Calculated properties

[MACE-MPA-0+D3(BJ) (machine-learned potential)] AgC4N3 [Ima2], under biaxial strain of +1.6% in the (010) plane: average volume per atom = 15.1 Å³ per atom
[r2SCAN+D3(BJ)] GeSnS2Se2 [Cm]: crystal density = 4.983 g/cm3, mean nearest-neighbor separation = 2.508 Å, unit-cell edge length a = 13.58 Å, b lattice parameter = 3.627 Å, length of lattice vector c = 6.290 Å, angle between the a and c axes of the conventional cell = 117.2 °
[HSE06] InCrO2 [C2/m], +1.5% biaxial strain in the (010) plane: max. atomic spin moment ms = 2.866 μ_B
[HSE06+D3] C4Cl3CoO4Si [R3]: theoretical band-gap energy = 5.43 eV